Computed values

Formula	Case	Method	Remark	Result
monoclinic HfO2	Sc substitutional on Hf next to a N substitutional on O, charge -1, spin 1/2, on the O site with 4 Hf at a mean 2.20 Å, about C1 symmetry, nucleus: O with 3 Hf at 2.11 to 2.23 Å and 1 Sc at 2.22 Å, 2.75 Å from the atom with the most spin	DD-PBE0 on HSE06 geometries	this charge is never the stable one	¹⁷O isotropic hyperfine coupling constant -9.03 MHz; ¹⁷O dipolar hyperfine coupling T (A∥ = a_iso + 2T) -4.78 MHz; oxygen-17 quadrupole coupling constant (QCC) -0.77 MHz; spin density integrated over the atom's Voronoi cell 0.026 electrons
theta-Al2O3	vacancy on the O sublattice next to a Ga substitutional on Al, charge +1, spin 1/2, on the Al site with 4 O at a mean 1.77 Å and the O site with 3 Al at a mean 1.83 Å, about Cs symmetry, nucleus: O with 2 Al at 1.75 to 1.87 Å and 1 Ga at 1.83 Å, 1.83 Å from the atom with the most spin, mean of 2 alike	DFT-HSE06	this charge is never the stable one	¹⁷O isotropic hyperfine coupling constant -35.7 MHz; ¹⁷O dipolar hyperfine coupling T (A∥ = a_iso + 2T) -11.1 MHz; oxygen-17 quadrupole coupling constant (QCC) 5.09 MHz; EFG asymmetry parameter η 0.68; spin density integrated over the atom's Voronoi cell 0.064 electrons; spin-up minus spin-down s occupation in the atom's PAW sphere 0.004 electrons
m-ZrO2	Tc substitutional on Zr, charge +1, spin 1, about C1 symmetry, nucleus: O with 1 Tc at 1.97 Å and 2 Zr at 2.13 to 2.17 Å, 1.97 Å from the atom with the most spin	r2SCAN on HSE06 geometries	in a test radical the isotropic part was over 25% off the all-electron value	¹⁷O isotropic hyperfine coupling constant -6.46 MHz; ¹⁷O dipolar hyperfine coupling T (A∥ = a_iso + 2T) -6.11 MHz